p(2×2) asymmetric-dimer reconstruction of clean Si(100), surface Si atom (bonded to 3 Si, and to F of the adsorbate; 0.3 Å below the adsorbate-free surface's top heavy atom) beside reacted SiF4 (split into F3Si (on Si) and F (on Si)), surface concentration Γ = 0.85 nm⁻² | r2SCAN+rVV10 (remark: other products may be lower) | lower end of the Si–Si bond-length range 2.36 Å | max. Si-Si bond distance 2.42 Å | interatomic distance of the Si-F bond (substrate to adsorbate) 1.61 Å